First-principles data

| Compound | Symmetry | System | Method | Remark | Result |
|---|---|---|---|---|---|
| hydroxylated rutile SnO2(110), with 4.7 terminal OH and 4.7 bridging OH per nm² | - | reaction O-H* + Si2Cl6 → O-Si(SiCl3)Cl2* + HCl (first ligand exchange; SiCl3 = trichlorosilyl), 1.29 nm² cell | transition-state theory on HSE06-D3(BJ)//r²SCAN+rVV10 | r2SCAN+rVV10 missed its lab check on barriers; a barrierless path may exist; sensitive to the slab's thickness | log10 of the surface reaction rate constant in s⁻¹, starting from the adsorbed state, at 300 °C 8.8; log10 of the surface reaction rate constant in s⁻¹, starting from the adsorbed state, at 400 °C 9.2 |
| ordered Hf0.5Zr0.5O2 | Pc | nearest-neighbor W_Hf–H_i pair, overall spin moment 1 μB when the defect charge is -2, 0 μB when it is -3, metastable arrangement when it is -2 | HISS | the host also self-traps holes; such values missed their lab check | PL FWHM (0 K, hole capture, initial charge -3) 0.49 eV |
| 2H polytype of MoSe2 (P63/mmc) with antimony replacing 6.25% of the selenium (2.0×10²¹ dopant atoms per cm³) | - | layered bulk crystal, periodic neutral dopants, pristine r2SCAN+rVV10 cell, no SOC | HSE06 on r²SCAN+rVV10 geometries | this method missed its lab check; the sampled k-points may miss some valleys | optical mass m_opt with the acceptors replaced by host atoms and jellium at the same hole count 0.940 m_e; unscreened plasmon energy of the undoped host at matched hole density in a homogeneous neutralizing background 1.72 eV |
| bare Ge(001)-2×1 surface | - | reaction AsH2C(CH3)3(g) → AsHC(CH3)3* + H* (dissociative adsorption; AsHC(CH3)3 goes to the Ge atom and H to the Sn atom) at the two atoms of one dimer (bare Ge and bare Sn), periodic surface cell, 2.56 nm² | RPBE//r²SCAN+rVV10 | r2SCAN+rVV10 missed its lab check on barriers | activation barrier relative to the adsorbed state 0.89 eV; transition-state energy relative to the separated reactants 0.59 eV; ΔE‡_rev 0.83 eV |
| α-Ga2O3:Cl (R-3c) with Cl_O on 2.08% of O sites, 1.3×10²¹ cm⁻³ | - | neutral dopants on a regular lattice, r2SCAN cell of the dopant-free crystal, SOC off | HSE06 on r²SCAN geometries | not checked against measurements | Fermi energy measured from the bottom of the conduction band for rigid filling of the undoped host bands with as many electrons 1.294 eV; rigid-band DOS at E_F of the host at the same n-type carrier concentration 1.9e+21 per eV per cm³ |
| In atom inserted into amorphous Zr2Al2O7 | - | charge state +3, E_F at midgap, averaged over the lowest-energy site of each cell | r²SCAN+rVV10 on r²SCAN geometries | not checked against measurements; a learned potential made the glass | E_sol vs. bulk In 0.28 eV; solution energy referenced to the isolated In atom -2.37 eV |
| OsAl | Pm-3m | K migration by the vacancy mechanism, on Os's site, paired with a vacancy of Os | RPBE on r²SCAN geometries | the same calculation in r2SCAN missed its lab check; an upper bound | diffusion activation energy at constant vacancy concentration 2.27 eV |
| ordered GeSe0.25S0.75 | P-1 | Au_Ge, ordered alloy, Wyckoff position 2i with 2 S and 1 Se neighbors at an average distance of 2.48 Å | DD-RSH-CAM | - | nearest-neighbour Au–Ge distance, charge state -3 2.54 angstrom; Au dopant offset from the lattice site at q = -3 0.61 angstrom |